Computed values

Formula & Space group & Method & Remark & Result \\
\hline
tetragonal Ca2Pt3InGa4 & P-4m2, no. 115 & r2SCAN & - & width of hyperbolic range 0.00 eV; mean interband ε2 from 800 to 2500 nm 34 \\
Y2Pd4SnGe3 & P-4m2 & r2SCAN & - & calculated band gap with spin-orbit coupling 0.00 eV \\
orthorhombic CaV2O(PO4)2 & Pnma, no. 62 & r²SCAN+U & - & shear modulus 51.7 GPa; Young's modulus 132 GPa; Poisson ratio 0.28; density 3.44 g/cm³; hydrostatic bulk modulus 90.2 GPa; universal anisotropy index 1.1 \\
hexagonal Y3AgAu2In3 & P-62m, no. 189 & r2SCAN & - & mean Bader basin volume (Y) 16.2 Å³; mean Bader basin volume (Ag) 23.0 Å³; mean Bader basin volume (Au) 30.3 Å³; mean Bader basin volume (In) 24.5 Å³ \\
Na2CoMn2S6 & C2/m & r2SCAN & - & site moments (Co) 0.08 μB; site moments (Mn) 3.42 μB \\
SrCrC & P4/nmm & r²SCAN+rVV10 & - & nearest neighbours (Cr–C) 2.02 Å; nearest neighbours (Sr–C) 3.15 Å \\
triclinic C10H7F2MnO2 & P-1, no. 2 & r²SCAN+rVV10 & - & mean electron mass 3.40 m_e \\
MgCrV(PO4)2F2 & P-1 & r²SCAN+U & - & Neel temperature 13 K; mean field temperature 20 K; Curie Weiss temperature 12 K; magnon bandwidth 8.1 meV; fastest magnon speed 0.75 km/s; slowest magnon speed 0.33 km/s \\
KHg2AlBr4 & P1 & r²SCAN+rVV10 shifted to the HSE06 gap & - & refractive index at 589 nm (perpendicular to the ac plane) 1.97; refractive index at 589 nm (at 26° from c) 2.02; refractive index at 589 nm (along a) 2.79 \\
triclinic C16H22Ce2O14P4 & P-1, no. 2 & r²SCAN+rVV10 & - & electrons per atom (filled shells, C 2p) 2.8; band centre from the valence band top (filled shells, C 2p) -6.53 eV; electrons per atom (filled shells, P 3p) 1.2; band centre from the valence band top (filled shells, P 3p) -7.89 eV; electrons per atom (filled shells, O 2p) 4.9; band centre from the valence band top (filled shells, O 2p) -5.85 eV \\
monoclinic AgZnIn3 & P21/m, no. 11 & r2SCAN & - & states at the Fermi level 0.32 per eV per atom \\
orthorhombic Y11Ni4In9 & Cmmm, no. 65 & r2SCAN & metallic, and in good metals electrons carry most of the heat & bulk over shear modulus 1.89; longitudinal sound speed 4.27 km/s; transverse sound speed 2.38 km/s; mean sound speed 2.64 km/s; Debye temperature 274 K; minimum lattice thermal conductivity 0.61 W/(m K) \\